First-principles data

Within DFT-HSE06, the point defect Taᵢ in monoclinic hafnium oxide (total magnetic moment 0 μB for q = +5 and 1 μB for q = +4) (remark: the same atoms are lower as another defect; an unsure charge correction; such barriers missed their lab check, and real ones can be far lower) is found to have a Marcus barrier height for electron trapping at the defect with charge +5 of 1.76 eV.
Within DFT-r2SCAN, Ir on Si's site in β-Si3N4 in P63/m (net spin 1 μB at charge 0 and 2 μB at charge -1) (remark: the spin is unsure; such barriers missed their lab check, and real ones can be far lower) is found to have a Marcus barrier height for electron trapping at the defect with charge 0 of 1.53 eV and an activation barrier for capture of a hole at charge -1, Marcus model of 0.90 eV.
Within DFT-HSE06, the (Pt_Si–Sn_Si) defect complex in diamond cubic silicon (total magnetic moment 0 μB for q = 0 and 1 μB for q = -1) (remark: the spin is unsure; such barriers missed their lab check, and real ones can be far lower) is found to have a Marcus barrier height for electron trapping at the defect with charge 0 of 0.00 eV and an activation barrier for capture of a hole at charge -1, Marcus model of 1.69 eV.
Within HISS, the point defect Cr_Si in 4H-silicon carbide in P6₃mc (k configuration on the Si sublattice, M(q = 0) = 2 μ_B, M(q = -1) = 3 μ_B) (remark: such barriers missed their lab check, and real ones can be far lower) is found to have a Marcus barrier height for electron trapping at the defect with charge 0 of 0.35 eV and an activation barrier for capture of a hole at charge -1, Marcus model of 2.14 eV.